First-principles data

According to HSE06+D3(BJ), SO2 (I41/amd) (remark: doubtful: it includes the strain energy of another functional's geometry) has an energy difference ΔE with respect to the Aea2 phase of 1352 meV/atom.

At the GGA-PBEsol level, Pt5GaAs (P4/mmm) shows a B0 of 227 GPa.

At the HSE level, Al2As7Ga3In2 (R3m) shows a calculated bandgap of 0.97 eV.

According to revTPSS, CuNi2Sn (Pmmn) has a N(E) within ~0.2 eV of EF of 0.516 states/eV per atom.

According to r²SCAN, BaBiMoO6 (P312) has an enthalpy of formation of -2.05 eV atom⁻¹.

At the GGA-PBEsol level, Mn7Ru (Im-3m) shows an average volume per atom of 11.4 A^3/atom.

At the PET-OMAD-S (machine-learned potential) level, Ru6CuRhAl16 (C2/m) (+1% biaxial strain in the (001) plane) shows an E_strained − E_unstrained of 1.444 meV/atom and a mean in-plane stress σ∥ (positive = tensile) of 1.679 GPa.

At the GGA-PBEsol level, Sr3SiO (Pnma) (+4.5% shear strain between [010] and [001]) (remark: doubtful: the gap is so narrow that the bands may be inverted) shows a hole effective mass (harmonic mean over directions) of 0.160 m_e.

At the GGA-PBEsol level, Bi4Sc5Se (I4/mmm) shows an enthalpy of formation of -0.90 eV atom⁻¹.

According to WC, CoY (Cmcm) has an average volume per atom of 19.0 A^3/atom.

According to r²SCAN+rVV10, Cr3Cu2S8Sb (R-3m) has an enthalpy of formation of -0.84 eV atom⁻¹.

At the r²SCAN+D3(BJ) level, C12H12N2Te2 (P-1) (+2.4% uniaxial strain along [001]) shows a d_max from H to its first coordination shell of 1.094 Å.

According to r²SCAN, Al3As2GaN2 (Cm) ((010) biaxial strain, ε = -1.5%) has an E_strained − E_unstrained of 4.638 meV/atom and a mean in-plane stress σ∥ (positive = tensile) of -3.107 GPa.

According to TASK, B8MnV5 (C2) ((100) biaxial strain, ε = -1%) (remark: doubtful) has a maximum atom-resolved spin moment of 2.710 μ_B.

At the HSE level, Cd3MgS6Zn2 (P3m1) shows an average volume per atom of 23.2 A^3/atom.

According to HSE06+D3(BJ), W2VSe4Te2 (P3m1) (-3% biaxial strain in the (0001) plane, other dimensions held) has a net magnetization of 0.11 μB per atom.